First-principles data

* a-In–Ga–Zn–O with cation ratio In:Ga:Zn = 4:1:1, H atom (of a hydroxyl; nearest O at 0.973 and 2.21 Å; its O has Zn at 2.10 Å (which has 4 O), In at 2.25 Å (5 O), In at 2.28 Å (6 O)) at interstitial H (charge -1; as a hydroxyl; nearest metals Zn at 2.3 Å, In at 2.6 Å, In at 2.6 Å, Zn at 2.9 Å and In at 3.0 Å): LAK on r²SCAN geometries (remark: such values missed their lab check, which had only other elements; a learned potential made the glass; it may ionize in a larger cell; metals trap two of the electrons, and in HSE06 such forms are almost never as stable as charge +1) electric quadrupole coupling constant C_Q of the ²H nucleus 0.285 MHz, EFG asymmetry parameter η 0.03
* uncoated ZrN(100) substrate, ordered monolayer of the amine C4H11N (R-NH2 → RNH2*, R = butyl), grafting density 4.77 molecules/nm², 1 per simulation cell: rev-vdW-DF2 number of gauche dihedrals in the tail chains 0 per cell, mean number of surface anchoring bonds 1 per molecule, N_ads–Zr_surf bond distance 2.45 Å
* iridium monosilicide (IrSi) (space group No. 62), vacancy-mediated migration of Re, Ir-site species + V_Ir pair, cell setting with b < a < c: PBEsol on r²SCAN geometries (remark: not checked against measurements; activation energies built on it missed their lab check) activation energy for migration in the [010] direction 3.12 eV, upper bound on the migration barrier for three-dimensional diffusion 3.21 eV, peak energy of the highest impurity–vacancy exchange step, measured from the most strongly bound impurity–vacancy pair 3.12 eV
* the gas-phase protolysis Si(CH3)2(N(CH3)2)(NH2) + NH3 → Si(CH3)(N(CH3)2)(NH2)2 + CH4: ωB97X-D3(BJ) length of the reacting Si–C bond in the first reactant 1.87 Å, Mayer bond order of the reacting Si-C bond in the first reactant 1.12, first reactant's Hirshfeld charge on silicon 0.43 e, H–N bond length (reacting bond, second reactant) 1.01 Å, second-reactant Mayer bond order for the H–N bond that undergoes reaction 1.00
* amorphous indium-zinc oxide (1:1 In:Zn), O atom (of a hydroxyl; neighbours In at 2.08 Å (which has 5 O), In at 2.32 Å (6 O), In at 2.39 Å (6 O); H at 1.013 Å; 1.01 Å from the defect) at interstitial H (charge +1; as a hydroxyl; nearest metals Zn at 2.5 Å, In at 2.6 Å, In at 2.6 Å, In at 2.7 Å and In at 3.1 Å): LAK on r²SCAN geometries (remark: such values missed their lab check; a learned potential made the glass; includes a lasting rearrangement of the glass) C_Q(¹⁷O) 3.76 MHz, EFG asymmetry parameter η 0.79
* uncoated AlN(10-10) substrate, ordered monolayer of the phosphonic acid C11H23O3P (R-PO(OH)2 → RPO3H* + H*, R = undec-10-enyl, H* on a surface anion): optB88-vdW on rev-vdW-DF2 geometries (remark: not checked against measurements; a small difference, which magnifies errors; at one density or more, protons moved, so the layer isn't quite the equation's product; at one density or more, the molecules pull a cation off the surface, and may etch it) ΔE_rxn per additional molecule for a coverage change from 3.24 to 4.32 nm⁻² (exothermic if negative) -4.4 eV
* Zn-doped Σ3 (111)[1-10] symmetric tilt grain boundary of fcc Ir, area per solute atom of 0.77 nm²: r²SCAN (remark: not checked against measurements) solute energy at the most stable free-surface site on either side of the fracture, relative to substitutional solution in bulk Ir (negative = segregates) -0.62 eV
* bare Cu2O (111) substrate, surface Cu atom (bonded to O; 1.2 Å below the adsorbate-free surface's top heavy atom) beside reacted AlMe2(OiPr) (split into C4H10AlO (on Cu and O) and CH3 (on O)), coverage 0.81 × 10¹⁴ cm⁻²: r²SCAN on r²SCAN+rVV10 geometries (remark: another termination may be more stable; the surface is metastable, as it has a lower form; includes a rearrangement of the slab; other products may be lower) net Bader charge of the copper atom in the ground state 0.26 e, Q_Bader of Cu (final state, incl. core-hole charge) 0.77 e
* Ga2O3 (amorphous), O atom (bonded to 3 Ga; 2.75 Å from the defect) at an O vacancy (charge 0; the missing O was bonded to 3 Ga; nearest metals Ga at 1.4 Å, Ga at 1.7 Å, Ga at 2.5 Å, Ga at 3.3 Å and Ga at 3.4 Å): r²SCAN (remark: such values missed their lab check; a learned potential made the glass) C_Q(¹⁷O) 5.40 MHz, EFG asymmetry parameter η 0.51
* baddeleyite-type hafnium oxide, nearest-neighbor Ba_Hf–H_i pair, total spin moment of 1 μB in the 0 charge state and 0 μB in the -1 charge state, with a metastable structure in the -1 charge state: HISS (remark: one charge is never the lowest (negative U); such barriers missed their lab check, and real ones can be far lower) electron capture barrier Eb (classical, CCD, initial charge state q = 0) 1.09 eV, Marcus barrier height for electron trapping at the defect with charge 0 1.56 eV
* Nb self-diffusion along the Σ3 (112)[1-10] symmetric tilt grain boundary in bcc Nb: r²SCAN (remark: this method missed its lab check; may depend on the cell's width) minimum activation energy over directions, referenced to bulk diffusion -0.29 eV
* a-Si:H supercell of composition H12Si108 (hydrogen atomic fraction 10%), reaction Si-Si + HBr → Si-Br + H-Si of one molecule with one Si-Si bond, at one 2.29 Å bond picked as typical, with the attacked Si bonded to 1 H and 3 Si, and the leaving Si to 4 Si at angles of 103°, 113° and 123° to the bond, before the molecule comes: r²SCAN+rVV10 (remark: a learned potential made the glass) net Bader charge of the silicon atom under attack 0.36 e, net Bader charge on the departing Si -0.02 e
* gaseous PH(iPr), name: hydrido(isopropyl)phosphorus: G0W0@ωB97X-D3(BJ)//ωB97X-D3(BJ) (remark: not checked against measurements) binding energy of the occupied level numbered 1 from the HOMO, degenerate sets counted once 8.8 eV, binding energy of the occupied level numbered 2 from the HOMO, degenerate sets counted once 9.9 eV, binding energy of the occupied level numbered 3 from the HOMO, degenerate sets counted once 10.3 eV, binding energy of the occupied level numbered 4 from the HOMO, degenerate sets counted once 11.9 eV, binding energy of the occupied level numbered 5 from the HOMO, degenerate sets counted once 12.6 eV, binding energy of the occupied level numbered 6 from the HOMO, degenerate sets counted once 12.9 eV
* aluminum (Al) (space group No. 225), C adatom on the (111) surface, C adsorption midway between close-packed steps (type B, triangular microfacet), 4-fold coordinated by terrace Al, C–C spacing 8.5 Å in the step direction, unreconstructed vicinal (332) with 13.1 Å terraces: PBEsol (remark: not checked against measurements; on a coarse k-mesh; may be a saddle) energy above the most favorable binding site at the terrace center 0.56 eV
* titanium trialuminide (TiAl3) (space group No. 139), Br at a vacancy trap on the Ti sublattice, Br with 3 Ti and 9 Al neighbors, one Al leaving its site to form the antisite Al_Ti: r²SCAN (remark: rough, from a coarse k-mesh) V_rel 7.2 Å³
* silicon (Si) (space group No. 227), palladium interstitial at the extrinsic Frank partial, Burgers vector 1/3⟨111⟩, line along ⟨110⟩, fault plane (111), core structure: 5/7 ring, with every atom fourfold, one defect per 15.4 Å of line: dielectric-dependent r²SCAN hybrid on r²SCAN geometries (remark: the same calculation in r2SCAN missed its lab check) binding energy to the dislocation in charge state 0 (positive = attractive) 1.07 eV
* amorphous phase of Nb2O5, one H2O molecule, lowest-energy interstitial site of one cell, centre 2.54 Å from the nearest pristine host atom, shortest contact with the host H···O 1.55 Å: PBE0-D3(BJ) on r²SCAN+rVV10 geometries (remark: not checked against measurements; a learned potential made the glass; for the intact gas, which may also react with the glass) E_sol (vs. free gas, < 0 if bound) -1.37 eV
* a-In–Ga–Zn–O with cation ratio In:Ga:Zn = 2:3:1, O atom (bonded to 1 In and 2 Ga; 2.81 Å from the defect) at an O vacancy holding two H (charge +2; as one H on metal and a hydroxyl; the missing O was bonded to 2 In and 1 Ga; nearest metals Ga at 1.8 Å, In at 2.1 Å, In at 2.5 Å, Ga at 2.9 Å and Zn at 3.1 Å): HSE06 on r²SCAN geometries (remark: such values missed their lab check; a learned potential made the glass) C_Q(¹⁷O) 5.95 MHz
* cyclo[CH2CHCHCHCHCHCHCH] adsorbed on an Al/Cu-terminated η2-CuAl(001) slab (axes b < c < a): rev-vdW-DF2 Bader charge on the adsorbate (net) -1.77 e, ΔΦ (after minus before adsorption) at one adsorbate per 1.23 nm² 0.04 eV, highest unscaled harmonic adsorbate frequency ω_max 3033 cm⁻¹
* alpha-quartz SiO2 (space group P3221), Zr on Si's site next to a vacancy of O, net spin 0 μB at charge +2 and 1 μB at charge +1, in a metastable form at charge +1: DD-r²SCAN (remark: it has rearranged away from the named sites; one charge is never the lowest (negative U); an unsure charge correction) charge-state transition level (+2/+1) referenced to the VBM 6.15 eV, charge-state transition level (+2/+1) under the CBM 4.44 eV
* tantalum nitride (TaN) (space group No. 189), Ag_Ta center, most favorable crystallographically distinct site: PBEsol on r²SCAN geometries (remark: not checked against measurements; may not be converged with the cell's size) dissolution energy of Ag with elemental bulk Ag and Ta as reference states 4.45 eV
* HI on the mixed silicon/titanium-terminated Ti5Si3 (0001) surface: detailed balance with unit sticking on RPBE//rev-vdW-DF2 (remark: the same calculation in rev-vdW-DF2 missed its lab check on binding energies; the program warned about an electronic state; some starts fell apart, so it may be short-lived) log₁₀ of the desorption rate coefficient in s⁻¹ at 200 °C 12.9, log₁₀ of the desorption rate coefficient in s⁻¹ at 300 °C 13.2, log₁₀ of the desorption rate coefficient in s⁻¹ at 400 °C 13.4
* reaction Co(Me-amd)2(g) + 8/3 O3(g) → Co(s) + 4 CO2(g) + 4 HCN(g) + 7 H2(g), Me-amd: N,N'-dimethylacetamidinate: ωB97M-V with measured sublimation enthalpies (remark: this method missed its lab check) enthalpy change of the reaction at 298 K -16.53 eV
* a-In–Ga–Zn–O with cation ratio In:Ga:Zn = 1:2:1, O atom (bonded to 2 In and 1 Ga at 1.80 to 2.25 Å), quenched sample no. 7, free of defects: HSE06 on r²SCAN geometries (remark: such values missed their lab check; a learned potential made the glass) C_Q(¹⁷O) 6.41 MHz
* amorphous Ga-Zn oxide (Ga:Zn = 5:1), O atom (bonded to 2 Ga and 1 Zn; 3.45 Å from the defect) at an O vacancy (charge +2; the missing O was bonded to 3 Ga; nearest metals Ga at 1.5 Å, Ga at 2.0 Å, Ga at 2.8 Å, Ga at 3.0 Å and Ga at 3.4 Å): r²SCAN (remark: not checked against measurements; a learned potential made the glass; without the cell's charged background, about 0.2 eV higher per unit of positive charge; with the core hole its sign may differ) ΔEB(O 1s, initial state) with respect to the pristine-film O average -0.24 eV, initial-state ΔBE(O 1s) vs. the same atom without the defect -0.24 eV
* SiMe3(NMe2) adsorbed on 4H-SiC(000-1), with one H on each top C atom, molecular adsorbate, areal density 1.02 nm⁻²: r²SCAN+rVV10 Bader charge on the adsorbate (net, positive for electron loss) -0.01 e, shift in the local vacuum level above the surface upon adsorption -0.13 eV
* a-In–Ga–Zn–O with cation ratio In:Ga:Zn = 1:3:6, Zn atom (bonded to 4 O; 2.37 Å from the defect) at interstitial H (charge +1; as a hydroxyl; nearest metals Zn at 2.3 Å, Zn at 2.4 Å, Ga at 2.5 Å, Zn at 2.6 Å and Ga at 2.7 Å): LAK on r²SCAN geometries (remark: such values missed their lab check; a learned potential made the glass) C_Q (e²qQ/h) of ⁶⁷Zn -17.2 MHz
* zincblende indium phosphide, P-vacancy-assisted migration of P-site N, path: the lowest for long-range travel, charge -1: DD-r²SCAN (remark: a rival form or path lies close; the same calculation in r2SCAN missed its lab check) lowest principal value of the elastic dipole difference, saddle point minus orientation-averaged ground state (positive = expansive) -6.8 eV, second-largest eigenvalue of the migration dipole tensor P_sad − ⟨Pgs⟩, ground state averaged over its orientations, positive sign for dilation 6.2 eV, largest principal value of the saddle-point elastic dipole tensor relative to the orientationally averaged ground-state dipole tensor (positive for lattice expansion) 12.6 eV
* corundum (alumina), nearest-neighbor Ca_Al–Ga_Al pair, charge 0, spin 1/2, about C1 symmetry, nucleus: Ga with 5 O at 1.84 to 2.10 Å, part of the defect, 2.3 Å from the atom with the most spin: HSE06 CQ(⁶⁹Ga) 23.0 MHz, EFG asymmetry parameter η 0.70, local spin population from Voronoi analysis -0.007 electrons, s-projected spin magnetization within the atom's PAW sphere -0.004 electrons, net p-electron spin within the atom's projector augmented-wave sphere -0.008 electrons, d-orbital spin population in the atom's PAW sphere 0.002 electrons
* Si–O bond cleavage in SiF3-OSiH3 (a cluster model of SiO2) by F⁻ in aqueous solution, cluster-continuum, 1 added explicit waters, etchant at 1 M, addition–elimination via an adduct: ωB97M-V/SMD//B3LYP-D4 (remark: this method missed its lab check; with so few waters the barrier may be far off) overall free-energy barrier ΔG‡ (25 °C, largest climb from the reactants or any earlier minimum, even an off-pathway one) 74.7 kJ/mol, log10 of the Eyring rate constant per bond (s⁻¹) at 25 °C and 1 M etchant -0.3
* zinc on the hafnium site near the interface of a-HfO2 on a-InGa3Zn2O8, distance to interface 1 = 0.1 Å, in a-InGa3Zn2O8, O coordination number 6: HSE06 (remark: one site in one model; includes a wider rearrangement of the stack; involves a charge at which the stack's own anions bond to each other; not converged with the cell's size; this method missed its lab check) effective correlation energy U for defect charge q = +1 1.47 eV, effective correlation energy U for defect charge q = 0 0.02 eV
* wurtzite GaN (space group P63mc), In on Ga's site next to a vacancy of Ga, net spin 2 μB at charge +1 and 3 μB at charge 0: r²SCAN (remark: the same atoms are lower as another defect; may be a broken-symmetry spin state; the spin is unsure; such energies were too low in their lab check) vertical photoluminescence energy for electron capture at charge +1 2.05 eV, vertical photoionization energy for hole emission from charge state +1 0.31 eV